| Compound | Case | Method | ¹⁴N isotropic hyperfine coupling constant [MHz] | ¹⁴N anisotropic hyperfine constant b (A∥ = a + 2b) [MHz] | ¹⁴N NQCC [MHz] | Spin-up minus spin-down electron count in the atom's Voronoi cell [electrons] |
|---|---|---|---|---|---|---|
| beta-silicon nitride | Zn-on-Si substitution, charge 0, spin 1, about Cs symmetry, nucleus: N with 2 Si at 1.66 to 1.67 Å and 1 Zn at 1.89 Å, 3.17 Å from the atom with the most spin, mean of 2 alike | DD-PBE0 on HSE06 geometries | 1.60 | 1.00 | -1.53 | 0.044 |